DFT results

P42/mnm SnO2(110) on Pm-3m SrTiO3(110)
functional: r²SCAN+rVV10
work of separation W_sep: 1.05 J/m2
shortest film–substrate distance: 2.03 angstrom
interface dipole potential step ΔV: 1.02 eV